DFT results

Compound  Symmetry  System  Method  Result
Rb₂RuCl₄Br₂  I4/mmm  (1 0 0) surface plane, 3.6 Å thick  MACE-MPA-0 (machine-learned potential)  surface energy σ 0.11 J/m2
Cd2HgZnSe4  Amm2  -  r2SCAN  lattice parameter a 4.253 Å; unit-cell parameter b 8.534 Å; c 12.07 Å
NbSn₂S₆  R3̄  neutral interstitial Sn (Snᵢ), 36-atom cell, μi = μi(pure element)  rVV10  E_f -0.84 eV
Tl₅InS₄  C2/m  2D form, 2L  r2SCAN+rVV10  electron affinity (EA) 3.87 eV